revPBE gives a two-dimensional (2D) nanosheet of TaPtS₃Te (remark: doubtful) an electronic DOS in a window of about ±0.4 eV centered on the Fermi energy of 0.428 states/eV per atom.
LDA predicts that a neutral Ge-on-Hf antisite defect (Ge_Hf) in monoclinic hafnium germanate (HfGeO₄) (#15) (24-atom supercell, elemental reference states) (remark: doubtful: it includes the strain energy of another functional's geometry) has an E_form of 8.13 eV.
r2SCAN gives the tetragonal ordered MgS₀.₅Se₀.₅(110) surface (#123) (5.3 Å thick film) an EA of 2.49 eV.
PBE predicts that orthorhombic LaVN₂F₂ (#74) (remark: doubtful) has a directionally averaged hole effective mass (harmonic mean) of 1.353 m0.
rev-vdW-DF2 predicts that monoclinic ordered Sn₀.₅Ge₀.₅Se (#11) has a length of lattice vector a of 4.422 Å, a b-axis length of 4.050 Å, a unit-cell edge length c of 11.42 Å, a volumetric mass density of 5.669 g/cm^3, an average distance from each atom to its closest neighbor of 2.652 Å and a conventional unit-cell parameter β of 90.73 deg.
PBEsol predicts that the orthorhombic Ru₃Al(010) surface (#71) (8.6 Å thick film) has an E_surf of 2.11 J m-2.
PBEsol gives the orthorhombic ordered In₀.₂Ga₀.₄Al₀.₄P(100) surface (#44) (7.8 Å thick film) a theoretical band gap of 1.04 eV.
HSE06@PBE gives a (100) slab of orthorhombic barium metatantalate (BaTa₂O₆) (#55) (12.2 Å thick film) an EA of 2.49 eV.
LDA gives trigonal PbSbAsO₆ (#163) (remark: doubtful: it includes the strain energy of another functional's geometry) a PbAs₂O₆–PbSb₂O₆ mixing energy (P3̄1m endmembers as reference) of 12.15 meV per atom.
PBE gives triclinic ordered Sn₀.₂₅Ge₀.₅Si₀.₂₅O₂ (#2) a ΔEf of -1.65 eV/atom.
PBE predicts that the CuPt-ordered InP₀.₅As₀.₅(112̄0) surface (#160) (4.3 Å thick film) has a VBM depth below vacuum of 5.24 eV.
r2SCAN gives Ga substituting for Hg in LaHg (P4/mmm) (under +3% of biaxial strain in the (001) plane, 1 in 16) an electronic DOS in a window of about ±0.4 eV centered on the Fermi energy of 1.051 states/eV per atom.
PBE predicts that a neutral H interstitial in SiGe (Pm) (32-atom cell) has a theoretical ε(lowest unoccupied) − ε(highest occupied) of 0.000 eV.
HSE06@PBE gives a two-dimensional (2D) nanosheet of 3R-tungsten disulphide (#160) (layer count 1) a theoretical Eg (direct) of 2.472 eV. In experiments on bulk WS2 (3R, R3m), the smallest direct gap is 2.06 eV (77 K, A exciton transition energy, exciton binding not added).
PET-MAD-S 1.6 (machine-learned potential) gives tetragonal ordered Hf₀.₇₅Ti₀.₂₅C (#123) (remark: without LO-TO splitting) a highest phonon wavenumber at q = 0 (without LO–TO splitting) of 693 cm-1.
PBE gives the zincblende aluminium arsenide(110) surface (4.1 Å thick film) a VBM depth below vacuum of 5.63 eV. When AlAs (F-43m) is measured, the ionisation energy is 6 eV.